At the r2SCAN with HSE06 band edges level, a carbon-on-oxygen substitution in Cs2UO2(P2O7) in Pmmn (Wyckoff site 2b, x = 0.25, y = 0.75, z = 0.09, growth conditions minimizing the defect formation energy) (remark: further charges may be stable) shows a formation energy with Fermi level in mid gap of 4.60 eV.
At the r2SCAN with HSE06 band edges level, a hydrogen interstitial in cristobalite-type BAsO4 (in the growth environment that most promotes this defect) shows a formation energy with Fermi level in mid gap of 1.12 eV.
According to r2SCAN with HSE06 band edges, an oxygen-on-nitrogen substitution in Ca2GeSiN4 in I-4 (equilibrated with the crystal's decomposition phases) has a formation energy with Fermi level in mid gap of 1.58 eV.
At the r2SCAN with HSE06 band edges level, a phosphorus-on-silicon substitution in Ag2BeSiS4 in I-4 (in the growth environment that most promotes this defect) (remark: further charges may be stable) shows a formation energy with Fermi level in mid gap of 1.22 eV.
According to r2SCAN with HSE06 band edges, a palladium vacancy defect in MgPd2PtO6 in Cmmm (equilibrated with the crystal's decomposition phases) (remark: further charges may be stable) has a formation energy with Fermi level in mid gap of 4.18 eV.
According to r2SCAN with HSE06 band edges, the fluorine self-interstitial in cubic BaF2 (in the growth environment that most promotes this defect) (remark: further charges may be stable) has a formation energy with Fermi level in mid gap of -1.13 eV.
At the r2SCAN with HSE06 band edges level, Si on Al's site in Cu2InAlS4 in I-42m (in the growth that favours it most) (remark: further charges may be stable) shows a formation energy with Fermi level in mid gap of 0.32 eV.
At the r2SCAN with HSE06 band edges level, Zn on Zr's site in HfZrO4 in P21 (in the growth that favours it most) (remark: further charges may be stable) shows a formation energy with Fermi level in mid gap of 0.27 eV.
According to r2SCAN with HSE06 band edges, an aluminum-on-beryllium substitution in Be2GeSiP4 in I-4 (Wyckoff 2c, x = 0, y = 0.5, z = 0.25, in the chemical potential limit that most favors the defect) has a formation energy with Fermi level in mid gap of 0.13 eV.
According to r2SCAN with HSE06 band edges, interstitial Ru in monoclinic ZrO2 in P21/c (in the growth that favours it most) (remark: further charges may be stable) has a formation energy with Fermi level in mid gap of 3.65 eV.
According to r2SCAN+rVV10 with HSE06 band edges, a hydrogen vacancy defect in C6H4Ag2N8 in Pna2_1 (4a site (0.15, 0.78, 0.26), in equilibrium with the host's decomposition products) has a formation energy with Fermi level in mid gap of 1.93 eV.
At the r2SCAN with HSE06 band edges level, a nitrogen-on-oxygen substitution in BaZn3Sn4O12 in Im-3 (in the growth environment that most promotes this defect) shows a formation energy with Fermi level in mid gap of 2.84 eV.